crystal & case & method & result \\
\hline
pristine Mo(110) & reaction MoO2Cl2 → MoOCl2* + O* at a full inhibitor layer of (dimethylamino)dimethyl(octyl)silane (bound by SiMe2(nOct)(NMe2) → SiC12H28N* + ½ H2; 2.6 per nm²), A = 1.54 nm² per cell & r²SCAN+rVV10 & shorter reacting Mo-O distance at the transition state 2.00 angstrom; max of the two reacting Mo-O distances at the TS 3.13 angstrom \\
wurtzite CoO(0001) with 5.7 bridging OH per nm² (a model of cobalt's native oxide) & reaction [C5H7O2]* + MoO2Cl2 → Cl* + [C5H7O2]MoO2Cl* at a full inhibitor layer of acetylacetone (enol) (bound by Hacac + OH* → C5H7O2* + H2O; 2.8 per nm²), less one molecule per cell,, 1.40 nm² cell & r²SCAN+rVV10 & reacting Mo-O distance at the transition state 2.59 angstrom; reacting Cl-Co distance at the transition state 2.54 angstrom; reacting Mo-Cl distance at the transition state 2.86 angstrom; reacting O-Co distance at the transition state 2.51 angstrom \\